## a-InGaZnO4 model prepared by cooling at 3 K/ps, In atom (bonded to 5 O; 3.73 Å from the defect) at an O vacancy holding two H (charge +2; as one H on metal and a hydroxyl; the missing O was bonded to 3 Ga; nearest metals Ga at 1.6 Å, Ga at 2.1 Å, Ga at 2.7 Å, Ga at 2.9 Å and In at 3.4 Å)
DFT (r2SCAN) results
remark: such values missed their lab check, which had only other elements; a learned potential made the glass; includes a lasting rearrangement of the glass
¹¹⁵In NQCC (C_Q): -220 MHz
ηQ: 0.38